Simulation summary

At the MACE-MPA-0 (machine-learned potential) level, YAlTa2O8 (P2) shows an average volume per atom of 11.9 Å3/atom. At the r2SCAN level, RbUF6 (R-3) (remark: doubtful; without LO-TO splitting) shows a highest Γ-point phonon frequency of 595 cm^-1.